Calculated properties

PBEsol gives the (001) surface of NbRhPt3 [Cmcm] (7.7 Å film) a density of states within about 0.2 eV of the Fermi level of 0.815 states/eV per atom.

HSE06 gives the (0 0 1) ordered CaIrGa0.5Al0.5 surface [C2/c] (t_film = 8.3 Å) a density of states within about 0.2 eV of the Fermi level of 0.446 states/eV per atom.

LDA gives the (1 1 0) CuZnAs surface [F-43m] (t_film = 6.1 Å) a density of states within about 0.2 eV of the Fermi level of 0.262 states/eV per atom.

LDA predicts that the (1 1 0) SnHgS2 surface [P-1] (t_film = 9.2 Å) has a density of states within about 0.2 eV of the Fermi level of 0.182 states/eV per atom.

rev-vdW-DF2 gives the (1 0 0) HfTaSi surface [P4/nmm] (t_film = 11.3 Å) a density of states within about 0.2 eV of the Fermi level of 0.724 states/eV per atom.

SCAN+rVV10 gives the (100) surface of FeCuAl [P4/nmm] (5.8 Å film) a density of states within about 0.2 eV of the Fermi level of 0.398 states/eV per atom, a spin polarisation near the Fermi level of -21.22 % and a largest spin moment on one atom of 2.988 μB.

HSE06 gives the (10-10) Fe3Al2Ge surface [P63/mmc] (t_film = 4.2 Å) a density of states within about 0.2 eV of the Fermi level of 0.162 states/eV per atom, a spin polarisation near the Fermi level of 30.74 % and a largest spin moment on one atom of 2.924 μB.

LDA gives the (0 0 1) CrAl12 surface [Im-3] (t_film = 11.2 Å) a density of states within about 0.2 eV of the Fermi level of 0.470 states/eV per atom.